DFT results

When RbSc₃In₃(NO₂)F₂₀ [#1] is calculated with r2SCAN, the calculated VBM–CBM gap is 4.1 eV.

When In₂N [#129] is calculated with r2SCAN, the calculated VBM–CBM gap is 0.0 eV.

When ScNbF₇ [#74] is calculated with HSE06+D3, the calculated VBM–CBM gap is 3.0 eV.

When Sr₃V₂MoGe₃ [#47] is calculated with r2SCAN, the calculated VBM–CBM gap is 0.0 eV.